First-principles data

* methylated amorphous SiO2 (a model of SiOCH), with 2.8 Si-CH3 and 1.4 OH per nm², reaction [CH2O3S]H* + RuO4 → [CH2O3S]ORuO2(OH)* at a full inhibitor layer of methanesulfonic acid (bound by MeSO3H + OH* → CH3SO3* + H2O; 0.7 per nm²), 1.45 nm² cell: r2SCAN+rVV10 (remark: an unconfirmed saddle; one patch of a glass that a learned potential made; the slab may have a lower form) reacting H-O distance at the transition state 1.10 Å, reacting C-O distance at the transition state 2.24 Å, reacting C-H distance at the transition state 1.51 Å